DFT results

Task: estimate the r²SCAN result for orthorhombic NiNbB2 (#62).
Answer: F_vib including zero-point energy at 50 K 75 meV/atom, F_vib including zero-point energy at 100 K 74 meV/atom, F_vib including zero-point energy at 200 K 68 meV/atom, F_vib including zero-point energy at 298 K 55 meV/atom, F_vib including zero-point energy at 600 K -20 meV/atom and F_vib including zero-point energy at 1000 K -173 meV/atom

Task: estimate the r²SCAN result for cubic FeEu2H6 (#225).
Answer: F_vib including zero-point energy at 50 K 140 meV/atom, F_vib including zero-point energy at 100 K 138 meV/atom, F_vib including zero-point energy at 200 K 130 meV/atom, F_vib including zero-point energy at 298 K 117 meV/atom, F_vib including zero-point energy at 600 K 53 meV/atom and F_vib including zero-point energy at 1000 K -74 meV/atom

Q: What does r²SCAN give for hexagonal ScBeLa3S7 (#173)?
A: The F_vib including zero-point energy at 50 K is 39 meV/atom, the F_vib including zero-point energy at 100 K is 36 meV/atom, the F_vib including zero-point energy at 200 K is 20 meV/atom, the F_vib including zero-point energy at 298 K is -6 meV/atom, the F_vib including zero-point energy at 600 K is -127 meV/atom and the F_vib including zero-point energy at 1000 K is -346 meV/atom.

Q: What does r²SCAN+rVV10 give for monoclinic BiLaSe3 (#11)?
A: The F_vib including zero-point energy at 50 K is 19 meV/atom, the F_vib including zero-point energy at 100 K is 12 meV/atom, the F_vib including zero-point energy at 200 K is -15 meV/atom, the F_vib including zero-point energy at 298 K is -55 meV/atom, the F_vib including zero-point energy at 600 K is -221 meV/atom and the F_vib including zero-point energy at 1000 K is -500 meV/atom.

Task: estimate the r²SCAN result for spinel trizirconium tetranitride.
Answer: F_vib including zero-point energy at 50 K 67 meV/atom, F_vib including zero-point energy at 100 K 66 meV/atom, F_vib including zero-point energy at 200 K 57 meV/atom, F_vib including zero-point energy at 298 K 42 meV/atom, F_vib including zero-point energy at 600 K -42 meV/atom and F_vib including zero-point energy at 1000 K -209 meV/atom

Task: estimate the r²SCAN result for hexagonal BaPtO3 (barium platinate) (#186).
Answer: F_vib including zero-point energy at 50 K 59 meV/atom, F_vib including zero-point energy at 100 K 56 meV/atom, F_vib including zero-point energy at 200 K 42 meV/atom, F_vib including zero-point energy at 298 K 21 meV/atom, F_vib including zero-point energy at 600 K -81 meV/atom and F_vib including zero-point energy at 1000 K -272 meV/atom

Task: estimate the r²SCAN+rVV10 result for tetragonal Tl5Se2I (#140).
Answer: F_vib including zero-point energy at 50 K 7 meV/atom, F_vib including zero-point energy at 100 K -6 meV/atom, F_vib including zero-point energy at 200 K -50 meV/atom, F_vib including zero-point energy at 298 K -106 meV/atom, F_vib including zero-point energy at 600 K -322 meV/atom and F_vib including zero-point energy at 1000 K -669 meV/atom

Task: estimate the r²SCAN+rVV10 result for triclinic C8H6O6Pb (#2).
Answer: F_vib including zero-point energy at 50 K 179 meV/atom, F_vib including zero-point energy at 100 K 177 meV/atom, F_vib including zero-point energy at 200 K 171 meV/atom, F_vib including zero-point energy at 298 K 160 meV/atom, F_vib including zero-point energy at 600 K 105 meV/atom and F_vib including zero-point energy at 1000 K -8 meV/atom